Simulation summary

1. Ni2MnGa [Fm-3m]: r2SCAN meta-GGA Ni local moment 0.56 μ_B, Mn local moment 3.65 μ_B, Ga local moment -0.03 μ_B; vs expt.: ordered moment 0.24 μB (L2_1, for Ni, extrapolated to 0 K, polarised neutron scattering), ordered moment 3.84 μB (L2_1 austenite, for Mn, neutron diffraction)
2. CaCuRhO4 [Imma]: r2SCAN meta-GGA Cu local moment 0.37 μ_B, Rh local moment -0.30 μ_B
3. C20H28CuNa2O26 [C2/m]: r2SCAN+rVV10 Cu local moment 0.77 μ_B
4. CsK2VF6 [P21/c]: r2SCAN+U V local moment 1.54 μ_B